Calculated properties

At the r²SCAN level, the (10-10) surface plane of α-Ge₃N₄ (terminated by 2 Ge, with N beneath, from the bulk band edges) shows an ionization potential of 6.56 eV.

According to r²SCAN, the (0 0 1) surface plane of beta-HfMo₂O₈ (C2/c) (O-terminated, with O and O beneath) has a surface energy γ of 0.59 J m-2.

According to r²SCAN, the (1 0 1) surface plane of K2NiF4-type Ca₂SiO₄ (I4/mmm) (terminated by a half layer of Ca, with O beneath, from the bulk band edges) has an EA of -1.48 eV.

According to HSE, Al on Ti's site next to interstitial H in anatase TiO2 (I41/amd) has a defect magnetic moment μ in the q = +1 state of 1 μ_B and a defect magnetic moment μ in the q = 0 state of 0 μ_B.

At the DD-RSH-CAM level, Mg on In's site in InAl2Sb3 (Cc) shows a transition level ε(0/-1) measured from the VBM of 0.03 eV and a transition level ε(0/-1) measured down from the CBM of 1.64 eV.

At the r²SCAN level, the (100) surface of Sc3InS (Pnma) (ending in Sc over In) shows a directionally averaged tensile surface stress of 0.9 N/m.

At the r²SCAN level, the random-alloy phase of Sc₃.₇₅Hf₁.₂₅Ga₃ (P6₃/mcm) shows an average volume per atom of 20.5 Å³ per atom.

According to r²SCAN with HSE06 band edges, oxygen substituting for phosphorus (O_P) in Ca₃Si₈P₁₄ (P2₁/c) (4e site at (0.41, 0.1, 0.29), most favorable growth conditions for the defect) has a defect formation enthalpy with the Fermi energy at midgap of 1.87 eV.